Simulation summary

| Compound | Symmetry | System | Functional | Remark | Overall reaction energy, normalised to the number of atoms removed [eV] |
|---|---|---|---|---|---|
| β-Ga2O3 (010), clean surface | - | reaction Ga* + 3 Hhfac(g) → Ga vacancy holding 3 H + Ga(hfac)3(g) at a top Ga atom (originally bonded to 3 O), simulation cell with a 1.37 nm² cross-section parallel to the surface | ωB97M-V//r2SCAN+rVV10 | r2SCAN+rVV10 missed its lab check on which materials etch; the surface is metastable, as it has a lower form | -4.29 |
| amorphous Al2O3 with 7.2 F per nm² | - | reaction Al* + 3 F* + CH4(g) → Al vacancy + AlF2(CH3)(g) + HF(g) at a top Al atom (originally bonded to 2 O and 2 F), 1.11 nm² cell | ωB97M-V//r2SCAN+rVV10 | r2SCAN+rVV10 missed its lab check on which materials etch; one patch of a glass that a learned potential made; the surface is metastable, as it has a lower form | 4.85 |
| fluorinated (110) surface of rutile SnO2 bearing 9.3 F atoms per nm² | - | reaction Sn* + 4 F* + Sn(acac)2(g) → Sn vacancy + SnF3(acac)(g) + SnF(acac)(g) at a top Sn atom (originally bonded to 5 O and 1 F), simulation cell with a 1.29 nm² cross-section parallel to the surface | HSE06-D3(BJ)//r2SCAN+rVV10 | r2SCAN+rVV10 missed its lab check on which materials etch; sensitive to the slab's thickness | 5.04 |
| fluorinated w-ZnO(10-10) (11.9 F/nm²) | - | reaction Zn* + 2 F* + 2 Ga(NMe2)3(g) → Zn vacancy + Zn(NMe2)2(g) + 2 GaF(NMe2)2(g) at a top Zn atom (originally bonded to 4 F and 1 O), simulation cell with a 1.34 nm² cross-section parallel to the surface | rev-vdW-DF2//r2SCAN+rVV10 | r2SCAN+rVV10 missed its lab check on which materials etch; the last uptake includes an O atom's return to its site; the surface is metastable, as it has a lower form | 1.97 |
| bixbyite-structure In2O3(111) fluorinated to 3.4 F per nm² | - | reaction In* + 3 F* + 3 H(Me2amd)(g) → In vacancy + In(Me2amd)3(g) + 3 HF(g) (Me2amd = N,N'-dimethylacetamidinate) at a top In atom (originally bonded to 3 O and 3 F), simulation cell with a 1.78 nm² cross-section parallel to the surface | RPBE//r2SCAN+rVV10 | r2SCAN+rVV10 missed its lab check on which materials etch | 4.09 |
| LaF3(0001) surface | - | reaction La* + 3 F* + SiI4(g) → La vacancy + LaF2I(g) + SiFI3(g) at a top La atom (originally bonded to 9 F), simulation cell with a 1.33 nm² cross-section parallel to the surface | HSE06-D3(BJ)//r2SCAN+rVV10 | r2SCAN+rVV10 missed its lab check on which materials etch | 5.38 |
| AlF3 bulk | R-3c | etch reaction AlF3(s) + 2 NMe3(g) → AlF3(NMe3)2(g) | HSE06-D3(BJ)//r2SCAN+rVV10 | only r2SCAN+rVV10 has a lab check's verdict | 0.20 |
| anatase TiO2(101) after fluorination to 10.3 F nm⁻² | - | reaction Ti* + 4 F* + 4 Hacac(g) → Ti vacancy + Ti(acac)4(g) + 4 HF(g) at a top Ti atom (originally bonded to 4 O and 2 F), simulation cell with a 1.16 nm² cross-section parallel to the surface | r2SCAN+rVV10 | this method missed its lab check on which materials etch | 5.06 |
| LaCl3 bulk | P63/m | etch reaction LaCl3(s) + 2 NH3(g) → LaCl3(NH3)2(g) | rev-vdW-DF2//r2SCAN+rVV10 | only r2SCAN+rVV10 has a lab check's verdict | 1.02 |
| MgF2(110) surface | - | reaction Mg* + 2 F* + Hacac(g) → Mg vacancy + MgF(acac)(g) + HF(g) at a top Mg atom (originally bonded to 5 F), simulation cell with a 1.58 nm² cross-section parallel to the surface | ωB97M-V//r2SCAN+rVV10 | r2SCAN+rVV10 missed its lab check on which materials etch | 5.05 |
| HfF4(100) | - | reaction Hf* + 4 F* + Hacac(g) → Hf vacancy + HfF3(acac)(g) + HF(g) at a top Hf atom (originally bonded to 6 F), 1.52 nm² cell | rev-vdW-DF2//r2SCAN+rVV10 | r2SCAN+rVV10 missed its lab check on which materials etch | 2.52 |
| (110) surface of ZnF2 with one extra ZnF2 unit | - | reaction Zn* + 2 F* + Hacac(g) → ZnF(acac)(g) + HF(g) at the added Zn atom (originally bonded to 5 F), simulation cell with a 1.65 nm² cross-section parallel to the surface | RPBE//r2SCAN+rVV10 | r2SCAN+rVV10 missed its lab check on which materials etch | 0.45 |
| ScF3 bulk | Pm-3m | etch reaction ScF3(s) + 2 HI(g) → ScFI2(g) + 2 HF(g) | rev-vdW-DF2//r2SCAN+rVV10 | only r2SCAN+rVV10 has a lab check's verdict | 3.80 |
| bulk InF3 | R-3c | etch reaction InF3(s) + CH4(g) → InF2(CH3)(g) + HF(g) | ωB97M-V//r2SCAN+rVV10 | only r2SCAN+rVV10 has a lab check's verdict | 3.85 |
| fluorinated (-111) surface of monoclinic ZrO2 with 18.0 F atoms per nm² | - | reaction Zr* + 4 F* + 3 HCOOH(g) → Zr vacancy + ZrF(HCOO)3(g) + 3 HF(g) at a top Zr atom (originally bonded to already come out onto the surface, 6.4 Å from its site, and has 6 F), rebuilt surface geometry, in-plane cell area 1.33 nm² | ωB97M-V//r2SCAN+rVV10 | r2SCAN+rVV10 missed its lab check on which materials etch; the surface has many rebuilt forms, and lower ones may exist; the surface is metastable, as it has a lower form | 2.99 |
| fivefold site of GaF3(01-12) | - | reaction Ga* + 3 F* + 3 Sn(acac)2(g) → Ga vacancy + Ga(acac)3(g) + 3 SnF(acac)(g) at a top Ga atom (originally bonded to 5 F), simulation cell with a 2.01 nm² cross-section parallel to the surface | ωB97M-V//r2SCAN+rVV10 | r2SCAN+rVV10 missed its lab check on which materials etch | 2.73 |